Computed values

Si vacancy on the Pd-terminated (10-11) surface of Fe<sub>2</sub>P-type Pd<sub>2</sub>Si, bulk-terminated, minimum-surface-energy termination / r²SCAN + transition-state theory with r²SCAN vibrations (remark: this method missed its lab check on pure metals' adatoms; the vibrations may not be converged with the k-points; a lower path may exist; a lower form of the defect may exist; the crystal distorts easily, so it may depend on the cell; may be far off, as the crystal is nearly unstable) / log10 of the defect diffusion coefficient in cm²/s at 300 °C perpendicular to [010] -15.4 / log10 surface mass diffusivity δD [cm³/s], stoichiometric crystal, across [010], 100 °C -36.1 / log10 surface mass diffusivity δD [cm³/s], stoichiometric crystal, across [010], 300 °C -26.5 / log10 surface mass diffusivity δD [cm³/s], stoichiometric crystal, across [010], 400 °C -23.7